Simulation summary

At the level of a collision-limit estimate on ωB97M(2)//PBE0-D3(BJ), the gas-phase reaction Mn(CF3)(CO)5 → Mn(CO)5 + CF3 (remark: not checked against measurements) shows a log10 of an upper bound on the high-pressure rate constant in s⁻¹ at 200 °C of -8.1, a log10 of an upper bound on the high-pressure rate constant in s⁻¹ at 300 °C of -3.3 and a log10 of an upper bound on the high-pressure rate constant in s⁻¹ at 400 °C of 0.1.
According to LDA, ZrO2 (orthorhombic, Pca21, polar) with 3.12% of the anions replaced by N and 3.12% by H (mechanically free Zr32O60N2H2 cell, single-domain switching by way of Pbcm, oxygen traversing the cation layers) (remark: the same calculation in r2SCAN+rVV10 missed its lab check; real films switch at far lower fields) has an intrinsic coercive field for forward switching, from the steepest slope of the energy path of 16.2 MV/cm and an intrinsic coercive field from the maximum slope of the switching path, backward of 15.8 MV/cm.
According to harmonic transition-state theory on rev-vdW-DF2, the elementary step Cu(cyclo[CCHCHCHCH])(ads) → Cu(ads) + cyclo[CCHCHCHCH](ads) on the Cu(111) surface (remark: this method missed its lab check on barriers) has a log10(k_rev/s⁻¹) at 300 °C, per site at unit coverages of 12.0.
According to r2SCAN with half a core hole, an O atom (neighbours In at 2.14 Å (which has 6 O), In at 2.21 Å (5 O), In at 2.27 Å (5 O), In at 2.36 Å (5 O); 1.92 Å from the defect) at an O vacancy (charge +2; the missing O was bonded to 2 In and 1 Zn; nearest metals In at 1.9 Å, Zn at 2.0 Å, In at 2.2 Å, In at 3.0 Å and In at 3.2 Å) in amorphous indium-zinc oxide (5:1 In:Zn) (1 eV smearing, energy calibration from the experimental ZnO peak position) (remark: such values missed their lab check; a learned potential made the glass; the structure isn't a minimum in HSE06) has a rising-edge energy at 0.25 Mb in the O K-edge absorption spectrum of 531.30 eV, an O K-edge XAS centroid (528–548 eV) of 537.89 eV, a photon energy of the 1st of 2 absorption maxima at the oxygen K edge of 533.2 eV and an absorption peak position E_peak at the O K edge (peak 2 of 2) of 538.9 eV.